Computed values

amorphous InGaO_x (In/Ga = 1/5), O atom (neighbours Ga at 1.91 Å (which has 5 O), In at 2.12 Å (6 O), In at 2.13 Å (5 O); 2.78 Å from the defect) at an O vacancy (charge 0; the missing O was bonded to 1 In and 2 Ga; nearest metals In at 1.5 Å, Ga at 1.8 Å, Ga at 2.5 Å, Ga at 3.4 Å and Ga at 3.7 Å) by r²SCAN (remark: such values missed their lab check; a learned potential made the glass) -> NQCC C_Q for ¹⁷O 3.07 MHz, quadrupole asymmetry parameter η 0.78